Calculated properties

Ta4CP (C2/m); r²SCAN; average P-site bond length (6 nearest neighbors): 2.381 Å